First-principles data

Compound & Case & Method & Remark & Result \\
\hline
amorphous SiO2 with 4.1 OH per nm² & reaction [CH3O3S]* + Ru(tmm)(CO)3 → [CH3O3S]Ru(tmm)(CO)2* + CO (Ru(tmm)(CO)3 = tricarbonyl(trimethylenemethane)ruthenium) at a full inhibitor layer of methanesulfonic acid (bound by MeSO3H + OH* → CH3SO3* + H2O; 3.4 per nm²), 1.45 nm² cell & rev-vdW-DF2//r2SCAN+rVV10 & not checked against measurements; from a constrained structure, not a true saddle; one patch of a glass that a learned potential made; the slab has a lower form & transition-state energy referenced to the reactants at infinite separation 1.84 eV; activation barrier from the adsorbed state 2.38 eV \\
amorphous Al$_2$O$_3$ with 7.2×10¹⁴ OH/cm² & reaction O-H* + Mo(NtBu)2(NMe2)2 → O-Mo(NtBu)2(NMe2)* + HNMe2 (Mo(NtBu)2(NMe2)2 = bis(tert-butylimido)bis(dimethylamido)molybdenum) at a full inhibitor layer of bis(dimethylamino)dimethylsilane (bound by SiMe2(NMe2)2 + H* → SiC4H12N* + C2H7N; 1.8 per nm²), simulation cell cross-section 1.11 nm² & optB88-vdW//r2SCAN+rVV10 & not checked against measurements; an unconfirmed saddle; one patch of a glass that a learned potential made; the slab has a lower form & transition-state energy referenced to the reactants at infinite separation 0.28 eV; ΔE‡ shift of the TS level by the inhibitor (inhibited − uninhibited, best site on each) 1.56 eV \\
bare Ru(0001) & reaction Hf(OtBu)4 → C16H35HfO4* + H* (by C-H scission; Hf(OtBu)4 = tetrakis(tert-butoxo)hafnium) at a full inhibitor layer of butanethiol (bound by BuSH → C4H9S* + ½ H2; 5.7 per nm²), 1.57 nm² cell & r2SCAN+rVV10 & not checked against measurements; from a constrained structure, not a true saddle; the inhibitors move aside, over an unknown barrier & transition-state energy referenced to the reactants at infinite separation 3.92 eV; activation barrier from the adsorbed state 4.70 eV; ΔE‡ shift of the TS level by the inhibitor (inhibited − uninhibited, best site on each) 6.23 eV \\
clean (110) facet of W & reaction [C6H17NSi2]H* + Hf(NMe2)4 → [C6H17NSi2]Hf(NMe2)3* + HNMe2 (Hf(NMe2)4 = tetrakis(dimethylamido)hafnium) at a full inhibitor layer of hexamethyldisilazane (bound by SiMe3(NHSiMe3) → Si2C6H18N* + ½ H2; 2.0 per nm²), simulation cell cross-section 1.48 nm² & optB88-vdW//r2SCAN+rVV10 & not checked against measurements & transition-state energy referenced to the reactants at infinite separation -0.03 eV; activation barrier from the adsorbed state 0.76 eV; ΔE$_{rxn}$ (separated reactants → adsorbed products) -0.91 eV; reaction energy from the separated reactants to the separated products -0.72 eV \\
non-crystalline Si$_3$N$_4$ with 4.3 surface NH$_2$ and 4.3 surface NH per square nanometer & reaction N-H* + HfCp(NMe2)3 → N-Hf(C5H5)(NMe2)2* + HNMe2 (HfCp(NMe2)3 = (cyclopentadienyl)tris(dimethylamido)hafnium) at a full inhibitor layer of benzotriazole (bound by benzotriazole + NH2* → C6H4N3* + NH3; 3.4 per nm²), simulation cell cross-section 1.16 nm² & HSE06-D3(BJ)//r2SCAN+rVV10 & not checked against measurements; from a constrained structure, not a true saddle; its edge-sharing tetrahedra may be unusually reactive; one patch of a glass that a learned potential made; the slab has a lower form & transition-state energy referenced to the reactants at infinite separation 5.01 eV; activation barrier from the adsorbed state 5.82 eV; ΔE‡ shift of the TS level by the inhibitor (inhibited − uninhibited, best site on each) 5.60 eV \\
amorphous HfO$_2$ with 6.7×10¹⁴ OH/cm² & reaction MoCl5 → MoCl4* + Cl* at a full inhibitor layer of 3-hexyne (bound by hexyne + H* → C6H11*; 2.5 per nm²), simulation cell cross-section 1.19 nm² & HSE06-D3(BJ)//r2SCAN+rVV10 & not checked against measurements; an unconfirmed saddle; includes a rearrangement of the surface; one patch of a glass that a learned potential made & transition-state energy referenced to the reactants at infinite separation -0.36 eV; ΔE‡ shift of the TS level by the inhibitor (inhibited − uninhibited, best site on each) 2.53 eV \\